Simulation summary

Compound & Space group & Theory & Result \\
\hline
Sc2HfPt2 & No. 127 & r²SCAN & Sc 3d orbital occupancy per atom 1.7; normalized first moment of the occupied Sc 3d projected density of states about E_F -2.59 eV; Hf 5d orbital occupancy per atom 3.0; normalized first moment of the occupied Hf 5d projected density of states about E_F -2.26 eV; Pt 5d orbital occupancy per atom 9.0; normalized first moment of the occupied Pt 5d projected density of states about E_F -4.06 eV \\
TmMo2O7F & No. 13 & r²SCAN & F 2p orbital occupancy per atom 5.5; normalized first moment of the occupied F 2p projected density of states about the VBM -3.05 eV \\